DFT results

Calculations on the gas-phase dissociative ionization e⁻ + AlH2(tBu) → AlH2⁺ + tBu + 2 e⁻ with ωB97M-V//ωB97X-D3(BJ) (remark: not checked against measurements) yield a thermochemical onset at 0 K of 9.94 eV.
With RPBE//r2SCAN+rVV10, we obtain for the removal of one surface atom as GeBr2(g) on clean p(2×2)-reconstructed Ge(100) surface with asymmetric (buckled) dimers after uptake of 7.8 Br atoms/nm² (1.28 nm² supercell) (remark: not checked against measurements; a rebuilt layer, which a real surface needn't reach; an upper bound) an E$_{rem}$, lowest value among the sites found, any ligands sourced from the surface of -0.65 eV.
With RPBE//rev-vdW-DF2, we obtain for CH$_3$CHCH_ads → CH$_3$CHC_ads + H_ads on aluminum-terminated theta-phase CuAl$_2$(001) an energy barrier for the surface reaction from the adsorbed initial state of 1.17 eV.
With ωB97X-D3(BJ), we obtain for gaseous TiCl2I⁺ (singlet, cation of: dichloroiodotitanium) a zero-point energy of 0.110 eV.
With r2SCAN+rVV10, we obtain for a free-standing (010) slab of polar orthorhombic (Pca21) HfO$_2$ with 4 cation layers (c as the polar axis, unpassivated) (remark: this method missed its lab check; it may have no barrier to the lower form; only metastable) an expansion (+) or contraction (−) of the 1–2 cation layer spacing relative to bulk (numbering starts at the outermost layer, both faces averaged) of -3.7 % and an expansion (+) or contraction (−) of the 2–3 cation layer spacing relative to bulk (numbering starts at the outermost layer, both faces averaged) of 0.4 %.
With r2SCAN, we obtain for H on N's site in theta-TaN (space group P-6m2) (remark: a doubtful electronic state; not checked against measurements) a minimum principal component of the elastic dipole tensor (positive = expansive) of -2.0 eV, a middle principal value of the elastic dipole tensor P$_{ij}$ (positive = expands the crystal) of 1.2 eV and a largest principal value of the elastic dipole tensor (positive for lattice expansion) of 9.6 eV.
Calculations on the aqueous cleavage of the Si-N bond of SiF3-N(SiH3)2 (a cluster model of silicon nitride) by HF2⁻ (3 further explicit waters, etchant at 1 mol/L, associative path) with ωB97M-V/SMD//B3LYP-D4 (remark: this method missed its lab check; ωB97M-V's Si-N barriers are far below those from measured etch rates) yield a gas-phase electronic energy component of the Gibbs free energy of activation at 25 °C of 63.7 kJ mol⁻¹, an implicit solvation contribution to the free energy barrier at 25 °C of -35.2 kJ mol⁻¹, a zero-point vibrational energy (ZPVE) contribution to the Gibbs energy of activation at 25 °C of -3.9 kJ mol⁻¹, a thermal enthalpy component of the free energy barrier at 25 °C of -2.7 kJ mol⁻¹ and a ΔG‡ − ΔH‡ at 25 °C (entropic term, −TΔS‡) of 5.0 kJ mol⁻¹.
With HSE06-D3(BJ)//r2SCAN+rVV10, we obtain for Si2H6 adsorbed on hydrogen-terminated silicon (110) surface with one H atom on each topmost Si (surface cell area 1.25 nm²) (remark: not checked against measurements) a molecular ΔE$_{ads}$ (negative for binding) of -0.34 eV.
Calculations on the reaction Sc(CH3NC(CH3)NCH2)* → Sc* + CH3NC(CH3)NCH2* on Al/Sc-terminated Al3Sc(111) precovered with 12.1 N per nm² (supercell area of 1.16 nm²) with harmonic transition-state theory on optB88-vdW//rev-vdW-DF2 (remark: the same calculation in rev-vdW-DF2 missed its lab check on clean surfaces' barriers; the surface itself rearranges; the layer rearranges into a lower form than its reference; the layer has a lower arrangement that the search missed; counts from the reactant's rearranged layer; the top may be too high, as its layer is in a higher form than the reactant's; may include a further rebuilding of the surface; only an estimate, as no saddle converged) yield a decadic logarithm of the forward rate coefficient in s⁻¹ at 200 °C of -5.6, a decadic logarithm of the forward rate coefficient in s⁻¹ at 300 °C of -2.3 and a decadic logarithm of the forward rate coefficient in s⁻¹ at 400 °C of 0.0.
Calculations on AlEt3 adsorbed on bare RuAl(110) (1.00 intact molecules per nm²) with r2SCAN+rVV10 yield a net Bader charge of the adsorbate of 0.23 e and a ΔΦ of -0.78 eV.
Calculations on Co solutes at the symmetric Σ11 (113)[1$\bar{1}$0] tilt boundary in fcc Ir (substitutional at Ir site, 2.72 solute atoms/nm²) with PBEsol + Landauer transport (remark: the same calculation in r2SCAN missed its lab check on pure metals' clean boundaries; the functionals differ widely on the added resistance; what a magnetic solute adds depends strongly on the functional; may not be converged) yield a RA of the spin-up channel alone of 0.717 fΩ m² and a spin-down channel area-specific resistance of 0.602 fΩ m².
With PBEsol, we obtain for a 5-atom Ag cluster on TiN(111) capped by 1 ML F occupying the N sites of the following layer (most stable configuration found, no reaction with the surface) (remark: the same calculation in r2SCAN+rVV10 missed its lab check; a larger cell may hold a lower, longer shape; an idealized termination) an energy per atom to break the cluster up completely into isolated adatoms on the surface of 1.45 eV, an adatom detachment energy (one atom, final state an isolated adatom) of 1.86 eV, a formation energy per atom with respect to bulk metal of 1.60 eV, a cluster binding energy per atom with respect to atoms in vacuum (> 0 if bound) of 1.49 eV and an E_3 + E_2 − E$_N$ (adsorbed clusters, N the total number of atoms) of 1.93 eV.
Calculations on an H atom (neighbours Zn at 1.73 Å (which has 4 O); nearest O at 2.42 and 2.46 Å) with the most spin in its sphere at interstitial H (charge 0; as H on metal; nearest metals Zn at 1.7 Å, Zn at 2.7 Å, Zn at 2.8 Å, Ga at 2.9 Å and Zn at 3.0 Å) in amorphous InGaZnO4 with HSE06 on r2SCAN geometries (remark: a learned potential made the glass; this form is never the stable one in HSE06) yield an isotropic hyperfine constant A$_{iso}$ of ¹H of 1107 MHz, a smallest-magnitude principal value of the ¹H hyperfine tensor of 1106 MHz, a principal value of A(¹H) with the second-largest magnitude of 1106 MHz and an A$_{max}$(¹H) (hyperfine principal value of largest magnitude) of 1110 MHz.
Calculations on 1,2,4-triazole adsorbed on Ru(0001), with a quarter layer of O in hcp hollows (2×2) (0.99 intact molecules per nm²) with r2SCAN+rVV10 yield a shortest interfacial N-Ru bond, adsorbate N to substrate Ru of 2.14 angstrom, a d$_{min}$(H···O) for N-H···O hydrogen bonds donated by the adsorbate of 1.75 angstrom, a largest N-H bond length change upon adsorption of 0.022 angstrom, a largest C-N bond length change upon adsorption of -0.017 angstrom and a largest change in N–N bond distance upon adsorption of 0.005 angstrom.
With r2SCAN, we obtain for an O atom (bonded to 1 In and 3 Ga; 2.34 Å from the defect) at an O vacancy holding one H (charge +1; as H on metal; the missing O was bonded to 1 In and 3 Ga; nearest metals Ga at 2.1 Å, Ga at 2.1 Å, In at 2.2 Å, Ga at 2.4 Å and Ga at 3.2 Å) in non-crystalline In-Ga oxide of metal composition In:Ga = 1:2 (remark: not checked against measurements; a learned potential made the glass; without the cell's charged background, about 0.2 eV higher per unit of positive charge; with the core hole its sign may differ) an initial-state O 1s core-level binding energy shift relative to the O average in the defect-free film of 0.45 eV and an initial-state contribution to the O 1s binding energy shift, referenced to the same atom with no defect present of 0.53 eV.
With DD-PBE0 on HSE06 geometries, we obtain for the point defect Cu$_{\mathrm{i}}$ in alpha-quartz silica (charge 0, spin 1/2, about C2 symmetry, nucleus: Cu with 2 O at 2.15 to 2.16 Å and 1 Si at 2.33 Å, part of the defect and with the most spin) (remark: not checked against measurements; this charge is never the stable one; the sign means little, as η is near 1) a ⁶³Cu quadrupole coupling constant C$_Q$ of 26.7 MHz.